PtPdNi2 [Pmmm] was studied in r2SCAN, where its magnetic moment at the Ni site equals 0.96 μ_B, its magnetic moment at the Pd site equals 0.33 μ_B and its magnetic moment at the Pt site equals 0.42 μ_B.